1. a-InGaZnO4 cooled at a rate of 270 × 10¹² K/s, O atom (bonded to 1 In and 2 Ga; 3.33 Å from the defect) at an O vacancy holding one H (charge +1; as H on metal; the missing O was bonded to 1 In and 3 Zn; nearest metals Zn at 1.9 Å, Zn at 2.3 Å, In at 2.6 Å, Zn at 2.9 Å and Ga at 3.2 Å): r2SCAN (remark: not checked against measurements; a learned potential made the glass; includes a lasting rearrangement of the glass; without the cell's charged background, about 0.2 eV higher per unit of positive charge; with the core hole its sign may differ) O 1s binding energy shift without final-state effects, relative to the O average in the defect-free film -0.55 eV, initial-state ΔBE(O 1s) vs. the same atom without the defect -0.34 eV
2. tetragonal germania, As_Ge center, charge -1, atom: O with 2 Ge at 1.84 to 1.85 Å and 1 As at 2.03 Å, 2.0 Å from the defect: HSE06 ΔSCF on r²SCAN geometries (remark: such values missed their lab check) O 1s BE shift vs. pristine crystal -1.19 eV
3. NO⁻ + OH channel of dissociative attachment to HONO in the gas phase, parent molecule: nitrous acid: PBE0-D3(BJ)//ωB97X-D3(BJ) (remark: not checked against measurements) thermochemical reaction threshold ΔE(0 K) 1.89 eV
4. wurtzite GaN with substitutional Mg on 6.25% of cations, charge-compensated by N vacancies on 2.08% of the N sublattice, σ = 0, Ga45Mg3N47 SQS (one configuration), lowest path found for P reversal of 48 f.u., no constraint on the path: LDA (remark: not checked against measurements) polarisation switching barrier 101.4 meV per formula unit